First-principles data

Crystal & Space group & Case & Functional & Remark & Result & experiment \\
\hline
orthorhombic Sc4Mg3 & Fmmm, no. 69 & - & SOGGA11 & - & average volume per atom 26 A^3/atom & - \\
orthorhombic SnPbS2 (010) & Pmmn, no. 59 & slab thickness = 8.8 Å & PET-OMAD-S (machine-learned potential) & - & specific surface energy 0.3 J/m^2 & - \\
Ca3Zn3Cd & Imm2 & - & DFT-r2SCAN & - & E_f -0.3 eV per atom & - \\
monoclinic Au5InSb2 & P21/m, no. 11 & Pb_In center, 1/4 substitution & PET-OMAD-S (machine-learned potential) & - & substitution energy E_sub 0.0 eV & - \\
8H-ZnS & P63mc, no. 186 & F_S center (site 3 of 4), dopant: F, 4.17% & DFT-HSE06 & - & theoretical largest Eg near the Fermi energy 2.271 eV; theoretical E_gap (HOMO-LUMO) 0.000 eV & undoped ZnS (8H, P63mc): band gap 3.83 eV \\
orthorhombic CoMo5Ta6 (001) & Immm, no. 71 & slab thickness = 20.2 Å & DFT-HSE06 & - & work function φ 4.8 eV & - \\
monoclinic Co2PdFe2Mn & P2/m, no. 10 & - & MACE-MPA-0 (machine-learned potential) & - & average volume per atom 13 A^3/atom & - \\
tetragonal IrTaCa (100) & P4/nmm, no. 129 & slab thickness = 8.9 Å & DFT-PBEsol & - & work function φ 3.7 eV & - \\
PdCu6Zn & P-6m2 & - & DFT-HSE06 & - & mean density of states in a window of roughly ±0.4 eV centred on EF 0.244 states/eV per atom & - \\
monoclinic IrMgP & P21/c, no. 14 & Fe_Ir center, 1/8 substitution & DFT-HSE06 & - & mean density of states in a window of roughly ±0.4 eV centred on EF 0.194 states/eV per atom & - \\
tetragonal RhNb (101) & P4/mmm, no. 123 & slab thickness = 6.8 Å & DFT-r2SCAN & - & mean density of states in a window of roughly ±0.2 eV centred on EF 1.102 states/eV per atom & - \\
orthorhombic NiPrGe2 (001) & Cmcm, no. 63 & slab thickness = 4.2 Å & DFT-PBEsol & - & magnetization M 0.6 μB per atom & - \\
orthorhombic Rh5Ti2Si & Pbam, no. 55 & V_Ti^× center, supercell size: 32 atoms, reference: pure elements & DFT-r2SCAN & - & formation energy E_f 3.9 eV & - \\
monoclinic Al3Ag2Ca2 & C2/m, no. 12 & Cd_Ag center, 1/12 substitution & DFT-r2SCAN & - & mean density of states in a window of roughly ±0.4 eV centred on EF 0.436 states/eV per atom & - \\
rhombohedral GeSbTe3 & R3m, no. 160 & nanosheet, thickness of 2 layers & r2SCAN+rVV10 & doubtful & mean density of states in a window of roughly ±0.2 eV centred on EF 0.440 states/eV per atom & - \\
cubic TlAt & Fm-3m, no. 225 & V_At^× center, 32-site supercell, μ_Tl at the Tl-rich limit & DFT-PBEsol & doubtful & formation energy E_f 1.1 eV & - \\
rhombohedral La5NS4 (11-20) & R-3m, no. 166 & slab thickness = 6.0 Å & HISS & doubtful: it includes the strain energy of another functional's geometry & specific surface energy 1.1 J/m^2 & - \\
tetragonal PtRh5 (110) & P4/mmm, no. 123 & slab thickness = 3.8 Å & DFT-r2SCAN & - & work function φ 5.4 eV & - \\
orthorhombic CdPb2SSe2 & Imm2, no. 44 & Se_S^× center, 30-atom supercell & DD-r2SCANH & - & theoretical largest Eg near the Fermi energy 0.972 eV; theoretical E_gap (HOMO-LUMO) 0.972 eV & - \\
TiNi2CuAl2 & Amm2 & neutral B interstitial, 24-atom cell & r2SCAN+rVV10 & - & mean density of states in a window of roughly ±0.4 eV centred on EF 0.604 states/eV per atom & - \\
Rh2Pd13 & P-1 & (001) surface, 7.6 Å film & DFT-HSE06 & - & theoretical E_gap 0.0 eV & - \\
Sc3RuAg2 & P4/mmm & (110) surface, 6.9 Å film & DFT-HSE06 & doubtful: it includes the strain energy of another functional's geometry & specific surface energy 1.5 J/m^2 & - \\
hexagonal Sc5Si3 & P63/mcm, no. 193 & Zr_Sc center (8-fold site), 1/30 substitution & DFT-HSE06 & - & substitution energy E_sub 0.1 eV & - \\
tetragonal PtRhSr2N & P4/mmm, no. 123 & C_N center, 1/6 substitution & DFT-r2SCAN & - & substitution energy E_sub 1.8 eV & - \\
Ge5Si5C2 & P1 & neutral Ge vacancy (site 4 of 5), 24-atom cell & DFT-PBEsol & - & mean density of states in a window of roughly ±0.4 eV centred on EF 0.218 states/eV per atom & - \\
triclinic AlGaZnSe3Te & P1, no. 1 & Al_Zn^× center, 35-atom supercell & DFT (LDA) & - & theoretical largest Eg near the Fermi energy 1.400 eV; theoretical E_gap (HOMO-LUMO) 0.000 eV & - \\
tetragonal BiInPt2Hf2 & I-42d, no. 122 & Bi_Pt^× center, supercell size: 24 atoms, reference: pure elements & DFT-HSE06 & doubtful: it includes the strain energy of another functional's geometry & formation energy E_f 6.6 eV & - \\
monoclinic WTa2Zr2C5 & C2/m, no. 12 & B_C center (next to 3 Ta and 3 Zr), 1/15 substitution & DFT-HSE06 & - & substitution energy E_sub 0.5 eV & - \\
Cu3Au-type SnNi3 & - & Ag_Sn center, 1/8 substitution & SCAN+rVV10 & - & mean density of states in a window of roughly ±0.4 eV centred on EF 0.964 states/eV per atom & - \\
monoclinic Co2La3Ge4 & C2/m, no. 12 & - & HISS & - & theoretical E_gap 0.0 eV & - \\
monoclinic Al7Ag3 & C2/m, no. 12 & - & DFT-PBEsol & - & average volume per atom 16 A^3/atom & - \\
CeRuAsO & P4/nmm & (101) surface, 10.8 Å film & PET-OMat-S (machine-learned potential) & - & specific surface energy 1.4 J/m^2 & - \\